{"formula": "zinc-blende boron nitride", "case": "vacancy-hydrogen pair (Va_B–H_i), charge -1, spin 1/2, about Cs symmetry, nucleus: B with 4 N at 1.53 to 1.58 Å, 1.53 Å from the atom with the most spin, mean of 2 alike", "xc": "DD-PBE0 on HSE06 geometries", "isotropic ¹¹B hyperfine coupling a [MHz]": -17.7, "axial ¹¹B hyperfine coupling b (A∥ = a + 2b) [MHz]": 2.90, "quadrupole coupling eQVzz/h of ¹¹B [MHz]": 0.39, "net spin on the atom (in its Voronoi cell) [electrons]": -0.005}